Simulation summary

According to evGW0@r²SCAN, Sc$_{2}$InAlN$_{4}$ in No. 99 has a theoretical energy gap of 1.6 eV.
According to DFT-HSE06, Hf₄AuN₂S in P6̄m2, No. 187 has a theoretical energy gap of 0.0 eV.
According to HISS+SOC, Hf$_{3}$TaC$_{2}$N$_{2}$ in No. 65 has a theoretical energy gap of 0.0 eV.
At the DFT-r2SCAN level, Ag$_{3}$Al in No. 194 shows a theoretical energy gap of 0.0 eV.
At the DFT-HSE06 level, TiAuAl in F-43m shows a theoretical energy gap of 1.1 eV.
At the HISS level, CoPdNi$_{2}$ in No. 123 (remark: doubtful: it relaxed to a cell whose proportions differ from the given one's by over 8%) shows a theoretical energy gap of 0.0 eV.
According to DFT-HSE06, Ta$_{2}$Co$_{3}$Cu in No. 166 (+2.25% shear strain between [0001] and [1-100]) has a theoretical energy gap of 0.0 eV.
At the DFT (LDA) level, BeAg2TiS4 in I-42m shows a theoretical energy gap of 0.8 eV.
According to DFT-HSE06, zinc selenide in No. 186 has a theoretical energy gap of 2.4 eV. As measured, ZnSe (F-43m) has a band gap of 2.69 eV.
At the DFT-r2SCAN level, ZrZn$_{3}$ in No. 194 shows a theoretical energy gap of 0.0 eV.
According to AM05, Al$_{4}$NP$_{2}$Sb in No. 115 (remark: doubtful: the gap is so narrow that the bands may be crossed or inverted) has a theoretical energy gap of 0.1 eV.
According to DFT-HSE06, Na2Au2SnPbO4 in C2 (on the lattice of Ag2Au2SnPbO4) has a theoretical energy gap of 1.9 eV.